DFT-r2SCAN run on Fr2LuAgBr6 (#225) finished: static permittivity = 8.9